Simulation summary

Task: estimate the r2SCAN+rVV10//rev-vdW-DF2 result for the H-elimination step cyclo[C(CHCH2)CHCHCHCHCH]* → cyclo[C(CHCH)CHCHCHCHCH]* + H* on an Ru(10-15) slab (remark: not checked against measurements).
Answer: reaction energy with each species adsorbed separately -0.20 eV